Simulation summary

At the r²SCAN level, an O atom (neighbours Zn at 1.92 Å (which has 4 O), Ga at 1.94 Å (4 O), Zn at 1.96 Å (4 O); 2.64 Å from the defect) at an O vacancy holding one H (charge -1; as H on metal; the missing O was bonded to 2 Ga and 1 Zn; nearest metals Ga at 1.9 Å, Zn at 2.1 Å, Ga at 2.7 Å, Ga at 3.1 Å and Zn at 3.4 Å) in amorphous form of InGaZnO₄ (remark: not checked against measurements; a learned potential made the glass; it may ionize in a larger cell; metals trap two of the electrons, and in HSE06 such forms are almost never as stable as charge +1; without the cell's charged background, about 0.2 eV higher per unit of positive charge; with the core hole its sign may differ) shows an initial-state O 1s binding energy relative to the average for oxygen in the defect-free film of -0.56 eV and an initial-state O 1s core-level binding energy shift relative to the same atom in the defect-free structure of -1.26 eV.
At the r²SCAN level, an O atom (bonded to 3 In and 1 Zn; 1.63 Å from the defect) at interstitial H (charge +1; as a hydroxyl; nearest metals In at 2.4 Å, In at 2.8 Å, Zn at 2.8 Å, In at 2.8 Å and In at 2.9 Å) in amorphous In-Ga-Zn-O (In:Ga:Zn = 3:1:1) (remark: not checked against measurements; a learned potential made the glass; without the cell's charged background, about 0.2 eV higher per unit of positive charge; with the core hole its sign may differ) shows an initial-state O 1s binding energy relative to the average for oxygen in the defect-free film of -0.13 eV and an initial-state O 1s core-level binding energy shift relative to the same atom in the defect-free structure of 0.28 eV.